DFT results

r2SCAN + transition-state theory predicts that a-InGaZnO4 (cooled at 3 K/ps) with interstitial H (S3 (168-atom structural model)) (remark: a learned potential made the glass; the activation energy is too high, to judge by measurements) has a base-10 logarithm of the defect diffusivity in cm²/s at 100 °C in the +1 charge state of -16.0, a base-10 logarithm of the defect diffusivity in cm²/s at 200 °C in the +1 charge state of -13.1, a base-10 logarithm of the defect diffusivity in cm²/s at 300 °C in the +1 charge state of -11.2 and a base-10 logarithm of the defect diffusivity in cm²/s at 400 °C in the +1 charge state of -9.9.